NbCoGa2 (P4/mmm, no. 123), lattice parameters set to VCoGa2 values by OFR2 → net magnetic moment μ 0.09 Bohr magnetons per atom
BaReF6 (R-3, no. 148) by optB88-vdW → net magnetic moment μ 0.38 Bohr magnetons per atom
MoRuNiAl (F-43m), on the lattice of TiRuNiAl by r²SCAN → net magnetic moment μ 0.33 Bohr magnetons per atom
FeCo5 (P-62m, no. 189) by PBEsol+SOC → net magnetic moment μ 1.69 Bohr magnetons per atom
Eu2GaAl (R3m, no. 160) by rVV10 → net magnetic moment μ 3.71 Bohr magnetons per atom
Sr2K2NiO2S2 (I4/mmm, no. 139) by PBEsol+U → net magnetic moment μ 0.22 Bohr magnetons per atom
MnFeNi (Imm2) by PBEsol (remark: doubtful) → net magnetic moment μ 0.01 Bohr magnetons per atom
VTeSe (P2/m, no. 10) by BEEF-vdW (remark: doubtful: it relaxed to a cell whose proportions differ from the given one's by over 8%) → net magnetic moment μ 0.28 Bohr magnetons per atom
Mn5Si (Cmmm, no. 65) by MS-B86bl (remark: doubtful) → net magnetic moment μ 0.40 Bohr magnetons per atom
NiO (Fm-3m) by PBEsol+SOC (remark: not the ground state) → net magnetic moment μ 0.73 Bohr magnetons per atom
Mg2MnHgTe4 (P3m1, no. 156), lattice parameters set to Mg2CdHgTe4 values by HSE06 → net magnetic moment μ 0.62 Bohr magnetons per atom
BaMn2BiAs (I4mm, no. 107) by LDA (remark: not the ground state) → net magnetic moment μ 0.79 Bohr magnetons per atom
Eu2FeH6 (Fm-3m, no. 225), -0.5% equibiaxial strain in (001) by HSE06 → net magnetic moment μ 1.56 Bohr magnetons per atom
WCo3AlCu (I4/mmm) by PBEsol → net magnetic moment μ 0.12 Bohr magnetons per atom
Y3Fe2Cd (P4/mmm, no. 123) by r²SCAN (remark: doubtful: it relaxed to a cell whose proportions differ from the given one's by over 8%) → net magnetic moment μ 0.58 Bohr magnetons per atom
ZrNbMn2 (P4/mmm, no. 123) by r2SCAN+rVV10 → net magnetic moment μ 0.14 Bohr magnetons per atom